Simulation summary

| Crystal | Space group | System | Theory | Remark | Integrated spin density summed over all Ag sites [electrons] | Integrated spin density summed over all O sites [electrons] | Integrated spin density summed over all Zn sites [electrons] |
|---|---|---|---|---|---|---|---|
| wurtzite ZnO | P6$_3$mc | pair made of Ag incorporated on the Zn sublattice and the O vacancy, q = 0, S = 1/2, approximate Cs symmetry | r²SCAN on HSE06 geometries | this charge is never the stable one | 0.17 | 0.43 | 0.40 |